Calculated properties

[r2SCAN+U] CuMg4O5 (space group I4/mmm): E_f = -2.56 eV atom⁻¹
[r²SCAN] Ba2YO3Br (space group P4/nmm): E_f = -3.17 eV atom⁻¹
[r2SCAN+rVV10] Pb5CdBr12 (space group C2/m): E_f = -1.01 eV atom⁻¹
[r2SCAN+U] CrVO4 (space group Imma): E_f = -2.33 eV atom⁻¹
[r²SCAN] Sr3AgBiO6 (space group R-3c): E_f = -2.08 eV atom⁻¹
[r2SCAN+U] Mg2TaWO6 (space group R3): E_f = -2.75 eV atom⁻¹
[r²SCAN] PdAg4 (space group C2/m): E_f = -0.03 eV atom⁻¹
[r2SCAN+rVV10] CsRbGa2Br8 (space group R-3): E_f = -1.38 eV atom⁻¹
[r²SCAN] La3Mn2Si2N3 (space group I4/mmm): E_f = -1.13 eV atom⁻¹
[r²SCAN] K2CaP2O6 (space group C2/m): E_f = -2.66 eV atom⁻¹
[r²SCAN] CaRhIr (space group Imma): E_f = -0.49 eV atom⁻¹
[r²SCAN] La2Pd4GeSi3 (space group P-4m2): E_f = -0.92 eV atom⁻¹
[r²SCAN] LiPd2AgH2 (space group Cmmm): E_f = -0.24 eV atom⁻¹
[r²SCAN] NbFeNiAl (space group F-43m): E_f = -0.34 eV atom⁻¹
[r²SCAN] LaPuZn2Sb2O2 (space group P4mm): E_f = -1.80 eV atom⁻¹
[r²SCAN] TaNbSi2P2 (space group P4mm): E_f = -0.69 eV atom⁻¹
[r²SCAN] YNbB4 (space group Immm): E_f = -0.73 eV atom⁻¹
[r²SCAN] Mn2NiAuN (space group P4/mmm): E_f = -0.43 eV atom⁻¹
[r2SCAN+U] MgZnNiF6 (space group P-31c): E_f = -2.88 eV atom⁻¹
[r2SCAN+rVV10] MnTeBr (space group Pmmn): E_f = -0.71 eV atom⁻¹
[r2SCAN+U] Tl5U2Br12 (space group C2/m): E_f = -1.26 eV atom⁻¹
[r²SCAN] BiNb6S8 (space group P-3): E_f = -1.13 eV atom⁻¹
[r²SCAN] NaBaAgH4 (space group P3m1): E_f = -0.32 eV atom⁻¹
[r2SCAN+rVV10] Tl3U3SnS8 (space group R-3m): E_f = -1.21 eV atom⁻¹